Computed values

an N dangling bond (backed by two Si) near the interface of Si3N4 on the polar faces of Al0.25Ga0.75N, 3.3 Å into the amorphous Si3N4 from interface 1, the metal face, (0001), of Al0.25Ga0.75N against Si3N4; HISS (remark: one site in one model; one charge is only metastable; the glass itself may hold the carrier; the same calculation in HSE06 missed its lab check); thermodynamic charge transition level ε(+1/0) referenced to the Al0.25Ga0.75N valence band maximum 0.49 eV
interstitial H near the Al2O3/Al0.25Ga0.75N(0001) interface, 1.4 Å into the amorphous Al2O3 from interface 1, the Ga face, (0001), of Al0.25Ga0.75N against Al2O3, bonded to 1 H at charge +1, bonded to 1 Al + 1 Ga at charge -1; TASK (remark: one site in one model; the defect moves or rebonds away from this site; its depth differs with its charge; the same calculation in HSE06 missed its lab check); thermodynamic charge transition level ε(+1/-1) referenced to the Al0.25Ga0.75N valence band maximum 2.53 eV